* Ti$_4$Fe$_3$Ni (Pmmm, orthorhombic), zirconium atom occupying a titanium lattice site ($\mathrm{Zr_{Ti}}$) (next to 8 Fe), 1/16 substitution: r2SCAN+SOC DOS within ~0.4 eV of E$_F$ 0.731 states/eV per atom
* Ta$_2$Nb$_2$W$_5$ (Immm, orthorhombic): hybrid DFT (HSE06) DOS within ~0.4 eV of E$_F$ 0.567 states/eV per atom, excess enthalpy over a mechanical mixture of I4/mmm Nb$_4$W$_5$ and I4/mmm Ta$_4$W$_5$ -0.311 meV per atom
* TiTa$_3$Co$_7$Cu (P3m1, trigonal), iron atom occupying a cobalt lattice site ($\mathrm{Fe_{Co}}$) (next to 6 Co), 1/21 substitution: r2SCAN+rVV10 (remark: doubtful) DOS within ~0.4 eV of E$_F$ 1.071 states/eV per atom, spin polarization P close to the Fermi level -9.56 %, net magnetic moment of the simulation cell (spin only) 31.1 μB, highest spin magnetic moment among all atomic sites 2.570 μB
* KGaTe$_2$ (C2/m, monoclinic): DFT-LDA DOS within ~0.4 eV of E$_F$ 0.396 states/eV per atom
* Hf$_4$Rh$_3$Zn (I4/mmm, tetragonal), iridium atom occupying a rhodium lattice site ($\mathrm{Ir_{Rh}}$) (14-fold site), 1/12 substitution: r2SCAN+SOC DOS within ~0.4 eV of E$_F$ 0.606 states/eV per atom
* BaAgO$_2$ (P4/mmm, tetragonal), neutral barium vacancy defect ($\mathrm{Vac_{Ba}}$), periodic cell with 32 atoms: mBEEF DOS within ~0.4 eV of E$_F$ 0.335 states/eV per atom
* HfSeTe (C2/m, monoclinic): HSE06+D3(BJ) (remark: doubtful: the average over energy may be far from the value at the Fermi level itself, and can even change the other way) DOS within ~0.4 eV of E$_F$ 0.048 states/eV per atom
* WH (P-3m1), Ta substituting for W, 1 in 18: r2SCAN+SOC DOS within ~0.4 eV of E$_F$ 0.362 states/eV per atom